Simulation summary

At the r²SCAN level, B1 Be2 F2 Li1 O3 (No. 4) shows a density of 2.16 g/cm³, an energy above competing phases of 56 meV/atom and a cohesive energy of 5.84 eV/atom.

According to r²SCAN, VMnB2 (Amm2) has a density of 6.02 g/cm³, an energy above competing phases of 49 meV/atom, a cohesive energy of 5.71 eV/atom and a states at Fermi level of 0.31 per eV per atom.

According to r2SCAN+rVV10, AgCuHgI4 (I-4) has a density of 6.11 g/cm³, an energy above competing phases of 4 meV/atom and a cohesive energy of 2.25 eV/atom.

At the PBEsol level, NdCu2Ge2 (I4/mmm) shows a density of 8.13 g/cm³ and a states at Fermi level of 0.25 per eV per atom.

According to r2SCAN+rVV10, LaPCl (C2/m) has a density of 4.28 g/cm³ and a cohesive energy of 5.03 eV/atom.

At the r2SCAN+rVV10 level, Br2 Cr1 I1 (No. 12) shows a density of 4.82 g/cm³, an energy above competing phases of 3 meV/atom and a cohesive energy of 2.97 eV/atom.

At the PBE level, the indium aluminum oxide InAl$_{3}$O$_{6}$ (No. 155) shows a density of 4.95 g/cm³, an energy above competing phases of 65 meV/atom and a cohesive energy of 5.69 eV/atom.

According to r2SCAN+U, Ca2Ni3F12 (P312) has a density of 3.65 g/cm³ and an energy above competing phases of 14 meV/atom.

According to r²SCAN, the calcium manganese oxide Ca$_{4}$Mn$_{3}$O$_{9}$ (No. 8) has a density of 4.12 g/cm³ and a cohesive energy of 5.39 eV/atom.

At the r²SCAN level, the lithium vanadium aluminum hydride LiVAlH$_{6}$ (No. 163) shows a density of 2.06 g/cm³, an energy above competing phases of 77 meV/atom and a cohesive energy of 2.81 eV/atom.

In experiments on As1 Hg3 S3 Sb1 (tvalchrelidzeite, P21), the density is 7.505 g/cm³ (X-ray density). According to r2SCAN+rVV10, As1 Hg3 S3 Sb1 (No. 143) has a density of 7.14 g/cm³, an energy above competing phases of 55 meV/atom and a cohesive energy of 2.32 eV/atom.

According to PBEsol, the barium copper oxide BaCu$_{2}$O$_{2}$ (No. 21) has a density of 5.17 g/cm³.

At the r2SCAN+rVV10 level, the cesium chromium bromide CsCrBr$_{3}$ (No. 15) shows a density of 4.51 g/cm³, an energy above competing phases of -12 meV/atom and a cohesive energy of 3.27 eV/atom.

At the r²SCAN level, As1 N1 Pt1 Th1 (No. 129) shows a density of 11.57 g/cm³, an energy above competing phases of 146 meV/atom, a cohesive energy of 5.96 eV/atom and a states at Fermi level of 0.28 per eV per atom.

According to optB86b-vdW, the copper molybdenum selenide Cu$_{2}$MoSe$_{4}$ (No. 121) has a density of 5.50 g/cm³ and an energy above competing phases of 53 meV/atom.

According to r²SCAN, GdNiGa intermetallic (No. 189) has a density of 8.79 g/cm³, an energy above competing phases of 20 meV/atom, a cohesive energy of 4.42 eV/atom and a states at Fermi level of 0.58 per eV per atom.

At the r²SCAN level, Hf$_{2}$Zr$_{2}$Zn$_{3}$Ga intermetallic (No. 69) shows a density of 9.23 g/cm³, an energy above competing phases of 79 meV/atom, a cohesive energy of 4.24 eV/atom and a states at Fermi level of 0.54 per eV per atom.

At the r²SCAN level, double perovskite Cs$_{2}$NaCeCl$_{6}$ shows a density of 3.24 g/cm³, an energy above competing phases of -4 meV/atom and a cohesive energy of 3.87 eV/atom.

At the PBE level, B1 Ge3 Ta3 V2 (No. 193) shows a density of 11.25 g/cm³, an energy above competing phases of -60 meV/atom, a cohesive energy of 6.36 eV/atom and a states at Fermi level of 0.59 per eV per atom.

According to r²SCAN, the ruthenium beryllium silicide Ru$_{3}$Be$_{5}$Si (No. 38) (no spin) has a density of 6.35 g/cm³, a cohesive energy of 4.86 eV/atom and a states at Fermi level of 0.386 per eV per atom.

According to r²SCAN, LiNi2TiO6 (R3) has a density of 4.78 g/cm³ and a cohesive energy of 5.03 eV/atom.

According to r2SCAN+U, the potassium chromium fluoride KCr$_{2}$F$_{6}$ (No. 24) has a density of 2.74 g/cm³ and an energy above competing phases of 107 meV/atom.

According to r²SCAN, LaMgCu$_{2}$ intermetallic (No. 225) has a density of 5.93 g/cm³, an energy above competing phases of 66 meV/atom, a cohesive energy of 3.46 eV/atom and a states at Fermi level of 1.03 per eV per atom.

At the PBE level, the tantalum platinum silicide TaPtSi (No. 62) shows a density of 14.56 g/cm³, an energy above competing phases of -41 meV/atom, a cohesive energy of 6.79 eV/atom and a states at Fermi level of 0.52 per eV per atom.